Simulation summary

We ran GGA-PBE on CP5Ti6 (#10) (remark: doubtful: it includes the strain energy of another functional's geometry) and found that its ΔHf is -1.06 eV/atom. We ran LDA on CuPt (#99) (-4.5% axial strain in the [100] direction) (remark: doubtful) and found that its strain energy per atom is 19.92 meV per atom. We ran GGA-PBE on B4CoLu2Ru5 (#65) ((010)-plane biaxial strain: -1%) and found that its electronic DOS in a window of about ±0.4 eV centered on the Fermi energy is 0.624 states/eV per atom. We ran GGA-PBEsol on Co4Fe2MnNi5 (#47) (+3.6% axial strain in the [001] direction) and found that its theoretical VBM–CBM gap is 0.00 eV.